DFT results

We ran HSEsol on a (100) film of BaGaAlTe4 (about 8 Å thick (on the ordered crystal's own axes), with Se for the outermost Te) and found that its electron affinity is 3.22 eV.
When the (001) facet of Sr₂SiO₄ (Fddd) (thickness t = 6.4 Å) is calculated with DFT-HSE06, the electron affinity is 2.00 eV.
When the (100) surface of KAuTe2 (P4/mbm) (12.1 Å film) is calculated with DFT-r2SCAN, the electron affinity is 4.29 eV.
When a sheet of HfPt4S2Se8 (Cm) (2 layers) is calculated with r²SCAN+D3(BJ) (remark: doubtful), the electron affinity is 4.81 eV.
We ran r²SCAN+SOC on the (010) surface of Ba2Se3 (P-1) (19.6 Å film) and found that its electron affinity is 1.84 eV.
We ran DFT-r2SCAN on the (001) facet of Ca₂MnN₃ (P-1) (thickness t = 5.8 Å) and found that its electron affinity is 2.72 eV.
When the (001) facet of LiUN₂ (I4₁/amd) (thickness t = 13.8 Å) is calculated with DFT-r2SCAN, the electron affinity is 1.92 eV.
When the (100) facet of Al₃BP₃As (Pmm2) (thickness t = 9.2 Å) is calculated with DFT-HSE06, the electron affinity is 4.71 eV.
We ran PBEsol+D3 on the (100) facet of Mg₂HgZn₂Se₅ (I-4m2) (thickness t = 4.1 Å) and found that its electron affinity is 3.39 eV.
When the (100) facet of GaAl₄Sb₅ (I-4m2) (thickness t = 4.4 Å) is calculated with DFT-r2SCAN, the electron affinity is 3.72 eV.
We ran DFT-HSE06 on the (001) facet of ThCrS₃ (Pnma) (thickness t = 8.8 Å) (remark: not the ground state; doubtful) and found that its electron affinity is 3.90 eV.
We ran DFT (LDA) on the (010) facet of Pb₆S₂SeTe₃ (C2/m) (thickness t = 19.7 Å) and found that its electron affinity is 4.41 eV.
When the (100) facet of AlSiP₃ (Pnma) (thickness t = 11.7 Å) is calculated with PBEsol+D3(BJ) (remark: doubtful: the cells may differ in a second way, such as a distortion that only some of them made, so their differences needn't come from the stated change), the electron affinity is 4.99 eV.
When the (100) facet of Ga₆PAs₅ (C2) (thickness t = 17.9 Å) is calculated with DFT-HSE06, the electron affinity is 3.85 eV.
We ran DFT-r2SCAN on the (010) facet of Sc₃Ga₂N₅ (Immm) (thickness t = 6.7 Å) and found that its electron affinity is 2.93 eV.
We ran DFT-HSE06 on the (010) surface of Bi2Te2Se (P21/m) (6.5 Å film) (remark: doubtful: the cell's symmetry or starting geometry may have kept it from a lower structure) and found that its electron affinity is 4.45 eV.